First-principles data

When tetragonal CuGaGeSiAs<sub>4</sub> in #82 is calculated with r2SCAN, the net magnetization is 0.00 Bohr magnetons per atom.
When trigonal Os<sub>12</sub>GeSi<sub>11</sub> in #143 is calculated with r2SCAN, the cell volume per atom is 13.6 Å3/atom.
We ran r²SCAN+U on orthorhombic AlWO<sub>4</sub> in #31 (temperature: 300) and found that its maximum directional κ<sub>L</sub> at room temperature from the r2SCAN+U phonon Boltzmann transport equation is 25.15 W/m·K, its κ<sub>l</sub>,avg (300 K, isotopically pure, BTE, r²SCAN+U) is 14.11 W/m·K, its four-phonon scattering fraction for heat-carrying modes at room temperature from the Boltzmann transport equation with r2SCAN+U is 2.9 %, its phonon mean free path at 50% cumulative lattice thermal conductivity at room temperature (BTE, r2SCAN+U) is 57.4 nm, its r2SCAN+U phonon thermal conductivity in the a direction at room temperature from Boltzmann transport theory is 25.15 W/m·K and its r2SCAN+U phonon thermal conductivity in the b direction at room temperature from the Boltzmann transport equation is 8.82 W/m·K.
When orthorhombic dititanium trioxide in #61 (gap: own, wavelength: 880, thickness: 30) is calculated with r²SCAN+U, the computed energy of the absorption threshold above the fundamental gap is 0.02 eV, the computed E<sub>P</sub> at the smallest direct gap is 0.08 eV, the real part of the complex refractive index at 880 nm is 3.03 and the birefringence (λ = 880 nm) is 0.345.
When orthorhombic polonium(IV) oxide in #61 is calculated with HSE06+D3, the net magnetization is 0.00 Bohr magnetons per atom.
We ran HSE06 on hexagonal PrCd<sub>3</sub>P<sub>3</sub> in #194 (remark: 4f levels left out) and found that its computed band-gap energy is 0.98 eV.
When pyrochlore lead pyrotantalate in #227 is calculated with r²SCANh, the high-frequency dielectric constant ε<sub>∞</sub> is 5.78, the lowest optical phonon frequency at Γ is -129 1/cm and the highest optical phonon frequency for q → 0 including the nonanalytic term is 860 1/cm.
We ran r2SCAN on wurtzite BeO in P63mc and found that its shear modulus μ is 167 GPa and its elastic modulus (E) is 402 GPa. When it is measured, the shear modulus is 161.8 GPa (polycrystal, 298 K) and the Young's modulus is 310 GPa (ceramic, 98% BeO).
We ran MS2 on YPtCu in Pnma and found that its computed band-gap energy is 0.00 eV.
We ran r2SCAN on trigonal BaGeSi in #156 and found that its net magnetization is 0.00 Bohr magnetons per atom.
When CuV2S4 in F-43m is calculated with r2SCAN, the largest atomic magnetic moment is 1.44 Bohr magnetons, the magnetization is 0.29 T and the min(E<sub>non</sub>-FM) − E<sub>FM</sub> is 17 meV per magnetic atom.
We ran r²SCAN+rVV10 on rutile tantalum(IV) oxide in #136 and found that its current spin polarization P (majority minus minority) is 0.00 %, its root mean square Fermi velocity is 5.55 10⁵ m/s, its minimum plasma frequency over all directions is 3.01 eV, its ρλ is 12.1 10⁻¹⁶ Ω m², its ρλ along the best axis is 6.3 10⁻¹⁶ Ω m² and its ρ<sub>0λ</sub> along the worst transport axis is 22.5 10⁻¹⁶ Ω m².
When monoclinic copper monoxide in #15 is calculated with r²SCAN+U, the density is 6.60 g/cc and the ΔE vs. competing phases is 39 meV per atom. Experimentally, CuO (monoclinic, C2/c) has a density of 6.4 g/cm³ (298 K).
When the orthorhombic RhGa<sub>3</sub> (1 1 1) surface in #63 is calculated with r2SCAN, the work function is 4.30 eV.
When tetragonal vanadium trifluoride oxide in #88 (temperature: 300) is calculated with r2SCAN, the highest principal lattice thermal conductivity (LTC) at room temperature from an r2SCAN phonon BTE calculation is 1.12 W/m·K, the mean κ<sub>lat</sub> at room temperature with no phonon–isotope scattering (r2SCAN phonon BTE) is 0.95 W/m·K, the 4-phonon to total scattering rate ratio for heat-carrying modes (phonon BTE, r2SCAN, 300 K) is 25.0 %, the Λ at κ<sub>cum</sub>/κ<sub>L</sub> = 0.5 (r2SCAN phonon BTE, 300 K) is 8.2 nm, the lattice thermal conductivity along the a axis at room temperature from the Boltzmann transport equation with r2SCAN is 1.12 W/m·K and the lattice contribution to the thermal conductivity along b at room temperature (Boltzmann transport, r2SCAN meta-GGA) is 1.12 W/m·K.
When CaNbN2 in R-3m is calculated with r2SCAN, the density is 5.52 g/cc, the ΔE vs. competing phases is 24 meV per atom and the DOS(E<sub>F</sub>) is 0.41 per eV per atom.